| formula | symmetry | case | method | remark | result |
|---|---|---|---|---|---|
| copper | Fm-3m | zinc impurity atom on the (100) facet, unreconstructed, with the step along [011], on the vicinal (9 -1 1) surface with terraces 11.4 Å wide, one Zn per 7.6 Å of step | RPBE on rescaled PBEsol geometries | the same calculation in r2SCAN+rVV10 missed its lab check; the binding is too near zero to tell its sign | step-edge binding energy Eb (most favourable terrace site to most favourable step site, positive for attraction to the step) 0.01 eV; change in step formation energy per unit length when Zn moves from a terrace site to a step site -1 meV/Å; dilute-limit Boltzmann estimate of log10(best step site occupancy/best terrace site occupancy) at 25 °C 0.2; dilute-limit Boltzmann estimate of log10(best step site occupancy/best terrace site occupancy) at 200 °C 0.1; dilute-limit Boltzmann estimate of log10(best step site occupancy/best terrace site occupancy) at 400 °C 0.1 |
| iridium | Fm-3m | tin impurity atom on the (111) facet, unreconstructed, with the B step (close-packed, with a triangular microfacet), on the vicinal (332) surface with terraces 12.5 Å wide, one Sn per 8.1 Å of step | RPBE on rescaled PBEsol geometries | the same calculation in r2SCAN+rVV10 missed its lab check | step-edge binding energy Eb (most favourable terrace site to most favourable step site, positive for attraction to the step) 0.56 eV; change in step formation energy per unit length when Sn moves from a terrace site to a step site -68 meV/Å; dilute-limit Boltzmann estimate of log10(best step site occupancy/best terrace site occupancy) at 25 °C 9.4; dilute-limit Boltzmann estimate of log10(best step site occupancy/best terrace site occupancy) at 200 °C 6.0; dilute-limit Boltzmann estimate of log10(best step site occupancy/best terrace site occupancy) at 400 °C 4.2 |
| aluminium | Fm-3m | silicon impurity atom on the (111) facet, unreconstructed, with the B step (close-packed, with a triangular microfacet), on the vicinal (332) surface with terraces 13.1 Å wide, one Si per 8.5 Å of step | PBEsol | the same calculation in r2SCAN+rVV10 missed its lab check; sensitive to the k-mesh | step-edge binding energy Eb (most favourable terrace site to most favourable step site, positive for attraction to the step) 0.25 eV; change in step formation energy per unit length when Si moves from a terrace site to a step site -30 meV/Å; dilute-limit Boltzmann estimate of log10(best step site occupancy/best terrace site occupancy) at 25 °C 4.3; dilute-limit Boltzmann estimate of log10(best step site occupancy/best terrace site occupancy) at 200 °C 2.7; dilute-limit Boltzmann estimate of log10(best step site occupancy/best terrace site occupancy) at 400 °C 1.9 |